- ZnCu7 (Fm-3m): SevenNet-0 (machine-learned potential) K0 139 GPa
- rutile HfO2 (P42/mnm): DFT (r2SCAN) K0 235 GPa; vs expt.: HfO2 (PbCl2 type, Pnma): bulk modulus 340 GPa
- magnesium chromium telluride (MgCr₅Te₈) (F-43m): MACE-MPA-0 (machine-learned potential) K0 51 GPa
- LaIn2BiTe4 (P2/m): PET-OMat-S (machine-learned potential) K0 25 GPa
- intermetallic Ti₃Ga₂ (P4/mbm): HSE03 K0 132 GPa
- beryllium mercury zinc selenide (BeHgZn₃Se₅) (C222), C2 ordered phase, 40% dissimilar pairs: PET-OMat-S (machine-learned potential) K0 55 GPa
- In₆Se₅S (P3m1): rev-vdW-DF2 K0 26 GPa
- CuSn2 (Fm-3m), on the lattice of IrSn2: DFT-PBEsol K0 82 GPa
- intermetallic ScIr₂Al (Fm-3m): DFT-PBEsol K0 214 GPa
- TlYbF3 (Pm-3m): DFT-PBEsol K0 72 GPa
- ordered KAl₀.₅In₀.₅Sb (Cm): DFT (r2SCAN) K0 24 GPa
- intermetallic Mg₂Pt₉Ni (P4/mmm): DFT-PBEsol K0 231 GPa